compound	space group	case	theory	remark	result
rhombohedral BFO (BiFeO$_{3}$)	#161	spins antiparallel between neighbouring (0001) planes	r2SCAN	doubtful: it includes the strain energy of another functional's geometry	ΔE relative to the FM-initialized calculation -622.4 meV per Fe atom
tetragonal RbZn$_{4}$As$_{3}$	#123	biaxial ε$_{∥}$ = +1.5%, (001) plane	PET-OMat-S (machine-learned potential)	without LO-TO splitting	ω$_{max}$(Γ) 205 cm-1
monoclinic CaNa$_{2}$ZrS$_{4}$	#7	fixed CaCu$_{2}$ZrS$_{4}$ cell	PBE	-	calculated lowest direct band-gap energy E$_{dir}$ 1.406 eV
La2MnFeO6	R-3	-	PBE	not the ground state	average DOS within approximately ±0.2 eV of the Fermi level 0.291 states/eV per atom; spin polarization around the Fermi energy -99.84 %; maximum spin magnetic moment on a single atom 3.540 μ_B